r²SCAN+rVV10 run on AlCl3 adsorbed on β-Si3N4(0001) carrying 6.0 Cl atoms and 6.0 NH groups per square nanometre, undissociated, 0.67 molecules/nm² finished: closest bonding distance of adsorbate Al to surface Cl = 2.54 angstrom, largest change in Al-Cl bond length on adsorption = 0.023 angstrom